First-principles data

Pt₂BaSe₃ in P4₁2₁2 (at the lattice parameters of BaPt₂S₃) was studied in DFT (LDA), where its effective mass of electrons equals 0.94 mₑ.
Ba3AsPO8 in R3m (+4.5% uniaxial strain along [0001], other dimensions held) was studied in DFT (PBE), where its effective mass of electrons equals 0.49 mₑ.
Within GLLB-SC, a 2D slab of ZrHfSeS₃O₂ (biaxial in-plane strain ε = +1%) is found to have an effective mass of electrons of 0.85 mₑ.
Within DFT (PBE), Zn₂CdMgO₄ in Cm ((001) biaxial strain, ε∥ = +2%, ε⊥ = 0) is found to have an effective mass of electrons of 0.16 mₑ.